First-principles data

Formula  System  Theory  Remark  Result
3C-GaP  phosphorus on the gallium site, net spin moment: 0 μB for charge 0, 1 μB for charge -1  DD-r2SCAN  from an extrapolated curve; such barriers missed their lab check, and real ones can be far lower  height of the crossing point above the initial-state minimum in the configuration coordinate diagram, electron capture at q = 0 0.02 eV
c-In₂O₃  nitrogen interstitial, total spin moment of 1 μB in the +4 charge state and 0 μB in the +3 charge state, with a metastable structure in the +3 charge state  HSE06 hybrid DFT  the same atoms are lower as another defect; from an extrapolated curve; such barriers missed their lab check, and real ones can be far lower  height of the crossing point above the initial-state minimum in the configuration coordinate diagram, electron capture at q = +4 0.03 eV; Eb (Marcus), electron capture, q = +4 0.04 eV
Si-I  aluminum at a substitutional site complexed with gallium at a substitutional site, net spin moment: 1 μB for charge -1, 0 μB for charge -2  HSE06 hybrid DFT  the pair isn't bound at some charges; from an extrapolated curve; such barriers missed their lab check, and real ones can be far lower  classical barrier to hole trapping by the defect in charge state -2, from configuration-coordinate curves 1.52 eV
4H-SiC  magnesium substitutional on silicon complexed with a magnesium substitutional on silicon, h and k Si sites, moment 2 μB for q = 0 and 3 μB for q = -1, metastable structure for q = -1  r2SCAN meta-GGA  the spin is unsure; may be a broken-symmetry spin state; from an extrapolated curve; such barriers missed their lab check, and real ones can be far lower  classical barrier to hole trapping by the defect in charge state -1, from configuration-coordinate curves 0.09 eV